With a collision-limit estimate on PBE0-D3(BJ), we obtain for the gas-phase reaction TiPhCl3 → TiCl3 + Ph (remark: not checked against measurements) a log10 of the upper-bound first-order rate constant (s⁻¹) in the high-pressure limit at 400 °C of -0.2. Calculations on the gas-phase protolysis Rh(MeCp)(chd) + CH3OH → Rh(CH3O)(chd) + MeCpH (MeCpH: 1-methylcyclopentadiene, chd: 1,3-cyclohexadiene) with PW6B95-D3(BJ)//ωB97X-D3(BJ) (remark: the same calculation in ωB97M-V missed its lab check on activation energies; the saddle lies below the separated products) yield an enthalpy of activation at 298 K (singlet pathway, from separated reactants) of 138.1 kJ mol⁻¹.